Simulation summary

α-quartz silica, aluminum–zirconium complex (Al$_{\mathrm{Si}}$–Zr$_{\mathrm{Si}}$), charge 0, spin 1/2, about C1 symmetry, nucleus: Zr with 4 O at 1.90 to 2.03 Å, part of the defect, 2.03 Å from the atom with the most spin by HSE06 (remark: HSE06, which gave the structure, may spread the hole too far) -> quadrupole coupling eQVzz/h of ⁹¹Zr -18.1 MHz, field-gradient asymmetry η 0.74, net spin on the atom (in its Voronoi cell) -0.004 electrons, net s spin on the atom (in its PAW sphere) -0.002 electrons, net p spin on the atom (in its PAW sphere) 0.002 electrons, net d spin on the atom (in its PAW sphere) -0.009 electrons